Calculated properties

We ran r2SCAN+SOC on CaZn$_{2}$SiGe (#63) (remark: doubtful: the cell and its end members may not have kept one structure) and found that its formation energy referenced to the I4/mmm phases of CaZn$_{2}$Si$_{2}$ and CaZn$_{2}$Ge$_{2}$ is 1.377 meV per atom.
We ran r2SCAN meta-GGA on Ca$_{2}$Zn$_{4}$SiGe$_{3}$ (#38) (remark: doubtful: the cell and its end members may not have kept one structure) and found that its formation energy referenced to the I4/mmm phases of CaZn$_{2}$Si$_{2}$ and CaZn$_{2}$Ge$_{2}$ is 1.155 meV per atom.